First-principles data

Within r2SCAN meta-GGA, InAuPt₁₄ (space group Amm2) is found to have a 5d-projected local density of states at the Fermi level per eV per platinum atom of 1.47, a 5d-projected local density of states at the Fermi level per eV per gold atom of 0.24, a 5s-projected local density of states at the Fermi level per eV per indium atom of 0.088 and a 5p-projected local density of states at the Fermi level per eV per indium atom of 0.16. Within r2SCAN meta-GGA, AgCu₄Mg₅ (space group P4/mmm) is found to have a number of 3d electrons per copper atom in filled states of 9.9, a centroid of the occupied Cu 3d PDOS (E_F = 0) of -3.17 eV, a number of 4d electrons per silver atom in filled states of 9.9 and a centroid of the occupied Ag 4d PDOS (E_F = 0) of -5.45 eV.